Simulation summary

## InGaP2 (P3m1), +2.4% uniaxial strain along [0001]
PW91 results
E(ε) − E(0): 5.362 meV atom⁻¹
σ (uniaxial, tension positive): 3.110 GPa